Crystal; Functional; Remark; Log10 of the desorption rate constant in s⁻¹ (200 °C); Log10 of the desorption rate constant in s⁻¹ (300 °C); Log10 of the desorption rate constant in s⁻¹ (400 °C)
CHCCHO adsorbed on Co(0001); detailed balance with unit sticking on RPBE//rev-vdW-DF2; the same calculation in rev-vdW-DF2 missed its lab check on binding energies; -1.6; 2.0; 4.5